First-principles data

| crystal | space group | system | functional | remark | ionization potential [eV] |
|---|---|---|---|---|---|
| BaAg$_2$MnV$_2$O$_8$ | P$\bar{3}$ | (10$\bar{1}$0) slab, terminated by AgO (out of AgVO$_2$), with VO (out of AgVO$_2$) and O beneath, from the bulk band edges | HSE06 | - | 6.40 |
| KNaSO$_4$ | P$\bar{3}$m1 | (01$\bar{1}$2) slab, terminated by 2 O, with O beneath, from the bulk band edges | r2SCAN | - | 5.57 |
| perovskite YVO$_3$ | Pnma | (100) slab, terminated by 2 O, with Y beneath, from the bulk band edges | HSE06 | - | 4.98 |
| Na$_3$AlH$_6$ | Fm$\bar{3}$m | (100) slab, NaAlH$_4$-terminated, with H beneath, from the bulk band edges | r2SCAN | - | 4.09 |
| TiCl$_3$ | C2/c | (001) slab, terminated by 3 Cl, with 2 Ti, pattern: 2 of 2 that end so beneath, from the bulk band edges | r2SCAN+U+rVV10 | - | 6.59 |
| gamma-In$_2$Se$_3$ | - | (10$\bar{1}$0) slab, Se-terminated, with In$_2$Se$_3$ beneath, from the bulk band edges | HSE06 | - | 6.31 |
| YCrS3 | Pnma | (100) surface, ending in 2 S over Y, from the bulk band edges | HSE06 | - | 6.39 |
| V2SiO4 | Pnma | (010) surface, ending in half a plane of V over O, from the bulk band edges | HSE06 | - | 4.19 |
| Cu3PSe3S | Cm | (010) surface, ending in half a plane of CuSe over CuPSeS, from the bulk band edges | r2SCAN | - | 5.36 |
| AgNiF3 | Cmcm | (130) surface, ending in Ag over F, from the bulk band edges | HSE06 | - | 7.11 |
| ternary skutterudite Rh$_2$Ge$_3$Se$_3$ | - | (11$\bar{2}$0) slab, terminated by a half-occupied layer of Rh$_4$Ge$_2$Se$_2$, with Ge$_2$Se$_2$ beneath, from the bulk band edges | r2SCAN | - | 4.61 |
| Sc$_2$S$_3$ | R$\bar{3}$ | (11$\bar{2}$6) slab, terminated by 2 S, with ScS beneath, from the bulk band edges | r2SCAN | - | 5.89 |
| In2Te3 | Imm2 | (010) surface, ending in half a plane of Te over Te and In, from the bulk band edges | r2SCAN+rVV10 | - | 5.21 |
| NH$_4$Sn(SO$_4$)F | P2$_1$/c | (100) slab, terminated by F (out of HSF), with Sn, H, O, NHO$_2$, HS (out of HSF) and H beneath, from the bulk band edges | r2SCAN+rVV10 | - | 6.25 |
| CaAsO3 | P-1 | (10-1) surface, ending in As over O, from the bulk band edges | r2SCAN | - | 5.96 |
| CsVF$_4$ | P2/c | (10$\bar{1}$) slab, terminated by a half-occupied layer of Cs$_2$F$_2$, with 3 F beneath, from the bulk band edges | r2SCAN+U | - | 4.21 |
| Ba$_3$IrO$_6$ | C2/m | (001) slab, terminated by a half-occupied layer of Ba, with O beneath, from the bulk band edges | HSE06 | - | 3.24 |
| Eu$_2$GeB$_2$O$_8$ | Pbcn | (001) slab, B-terminated, with a half-occupied layer of Ge, 2 O and O beneath, from the bulk band edges | HSE06 | - | 8.92 |
| CuPt-ordered InAs$_{0.5}$P$_{0.5}$ | - | (01$\bar{1}$8) slab, In$_2$AsP-terminated, with In$_2$AsP beneath, from the bulk band edges | HSE06 | - | 5.31 |
| HoAl$_3$(BO$_3$)$_4$ | R32 | (11$\bar{2}$3) slab, terminated by 3 O, with B beneath, from the bulk band edges | HSE06 | 4f levels left out | 8.50 |
| PtGeSeS$_2$ | C2/m | (001) slab, S-terminated, with Ge beneath, from the bulk band edges | r2SCAN+rVV10 | - | 5.85 |
| BaCuP$_2$O$_7$ | P$\bar{1}$ | (010) slab, terminated by 2 O, with Cu beneath, from the bulk band edges | r2SCAN | - | 6.72 |
| Bi$_2$InS$_4$Cl | C2/m | (20$\bar{3}$) slab, S-terminated, with a half-occupied layer of Cl, S and Bi beneath, from the bulk band edges | HSE06 | - | 7.29 |
| Sc2Se3 | C2/c | (10-1) surface, ending in Sc2Se3 over Sc2Se3, from the bulk band edges | r2SCAN | - | 5.49 |